{"formula": "amorphous 2:1:1 indium-gallium-zinc oxide", "case": "In atom (bonded to 5 O; 3.44 Å from the defect) at interstitial H (charge -1; as H on metal; nearest metals In at 1.7 Å, Zn at 2.3 Å, Ga at 3.0 Å, In at 3.4 Å and In at 3.4 Å)", "xc": "r²SCAN", "remark": "such values missed their lab check, which had only other elements; a learned potential made the glass; usually not the lowest form at this charge", "C_Q(¹¹⁵In) [MHz]": 183, "asymmetry parameter of the nuclear quadrupole interaction": 0.20}
{"formula": "low-density amorphous InGaZnO4 (5.53 g/cm³)", "case": "In atom (bonded to 6 O; 3.47 Å from the defect) at interstitial H (charge +1; as a hydroxyl; nearest metals Ga at 2.4 Å, Ga at 2.6 Å, Zn at 2.6 Å, Zn at 2.9 Å and Ga at 3.0 Å)", "xc": "LAK on r²SCAN geometries", "remark": "such values missed their lab check, which had only other elements; a learned potential made the glass; the sign means little, as η is near 1", "C_Q(¹¹⁵In) [MHz]": 177}
{"formula": "amorphous In2O3", "case": "In atom (bonded to 6 O; 3.71 Å from the defect) at interstitial H (charge -1; as H on metal; nearest metals In at 1.8 Å, In at 2.0 Å, In at 2.2 Å, In at 3.0 Å and In at 3.4 Å)", "xc": "r²SCAN", "remark": "such values missed their lab check, which had only other elements; a learned potential made the glass; usually not the lowest form at this charge; includes a lasting rearrangement of the glass", "C_Q(¹¹⁵In) [MHz]": 120, "asymmetry parameter of the nuclear quadrupole interaction": 0.36}
{"formula": "amorphous 3:1:2 indium-gallium-zinc oxide", "case": "In atom (bonded to 6 O at 2.12 to 2.38 Å), undefected host, quenched structure no. 2", "xc": "LAK on r²SCAN geometries", "remark": "such values missed their lab check, which had only other elements; a learned potential made the glass", "C_Q(¹¹⁵In) [MHz]": 204}
{"formula": "amorphous 4:1:1 indium-gallium-zinc oxide", "case": "In atom (bonded to 6 O at 2.12 to 2.32 Å), undefected host, quenched structure no. 4", "xc": "HSE06 on r²SCAN geometries", "remark": "such values missed their lab check, which had only other elements; a learned potential made the glass", "C_Q(¹¹⁵In) [MHz]": 237}
{"formula": "amorphous In-Ga-Zn oxide (In:Ga:Zn = 10:1:1)", "case": "In atom (bonded to 5 O; 2.60 Å from the defect) at interstitial H (charge -1; as a hydroxyl; nearest metals Zn at 2.3 Å, Ga at 2.4 Å, In at 2.6 Å, In at 2.6 Å and In at 2.9 Å)", "xc": "HSE06 on r²SCAN geometries", "remark": "such values missed their lab check, which had only other elements; a learned potential made the glass; it may ionize in a larger cell; metals trap two of the electrons, and in HSE06 such forms are almost never as stable as charge +1; includes a lasting rearrangement of the glass", "C_Q(¹¹⁵In) [MHz]": -178}
{"formula": "amorphous In-Ga-O with In:Ga = 1:1", "case": "In atom (bonded to 6 O at 2.03 to 2.47 Å), undefected host, quenched structure no. 3", "xc": "r²SCAN with semicore states", "remark": "such values missed their lab check, which had only other elements; a learned potential made the glass", "C_Q(¹¹⁵In) [MHz]": 205}
{"formula": "amorphous In-Ga-O with In:Ga = 3:1", "case": "In atom (bonded to 6 O at 2.13 to 2.38 Å), undefected host, quenched structure no. 1", "xc": "r²SCAN", "remark": "such values missed their lab check, which had only other elements; a learned potential made the glass", "C_Q(¹¹⁵In) [MHz]": -227, "asymmetry parameter of the nuclear quadrupole interaction": 0.49}
{"formula": "amorphous 1:1:2 indium-gallium-zinc oxide", "case": "In atom (bonded to 6 O at 2.12 to 2.30 Å), undefected host, quenched structure no. 6", "xc": "HSE06 on r²SCAN geometries", "remark": "such values missed their lab check, which had only other elements; a learned potential made the glass", "C_Q(¹¹⁵In) [MHz]": -135}
{"formula": "amorphous 2:1:2 indium-gallium-zinc oxide", "case": "In atom (bonded to 5 O at 2.09 to 2.16 Å), undefected host, quenched structure no. 1", "xc": "r²SCAN", "remark": "such values missed their lab check, which had only other elements; a learned potential made the glass; the sign means little, as η is near 1", "C_Q(¹¹⁵In) [MHz]": -159, "asymmetry parameter of the nuclear quadrupole interaction": 0.99}
{"formula": "amorphous In-Zn-O with In:Zn = 1:1", "case": "In atom (bonded to 5 O and 1 H; to 6 O without the defect; 2.01 Å from the defect) at an O vacancy holding two H (charge +2; as one H on metal and a hydroxyl; the missing O was bonded to 4 In; nearest metals In at 2.0 Å, In at 2.1 Å, In at 2.4 Å, In at 2.6 Å and In at 3.5 Å)", "xc": "HSE06 on r²SCAN geometries", "remark": "such values missed their lab check, which had only other elements; a learned potential made the glass; the sign means little, as η is near 1", "C_Q(¹¹⁵In) [MHz]": 104}
{"formula": "amorphous 4:2:3 indium-gallium-zinc oxide", "case": "In atom (bonded to 6 O at 2.13 to 2.30 Å), undefected host, quenched structure no. 4", "xc": "HSE06 on r²SCAN geometries", "remark": "such values missed their lab check, which had only other elements; a learned potential made the glass", "C_Q(¹¹⁵In) [MHz]": -199}
{"formula": "amorphous In-Zn oxide (In:Zn = 2:1)", "case": "In atom (bonded to 5 O; 2.24 Å from the defect) at an O vacancy holding one H (charge +1; as H on metal; the missing O was bonded to 3 In and 1 Zn; nearest metals Zn at 2.2 Å, In at 2.2 Å, In at 2.3 Å, In at 2.3 Å and Zn at 3.4 Å)", "xc": "r²SCAN", "remark": "such values missed their lab check, which had only other elements; a learned potential made the glass", "C_Q(¹¹⁵In) [MHz]": -148, "asymmetry parameter of the nuclear quadrupole interaction": 0.69}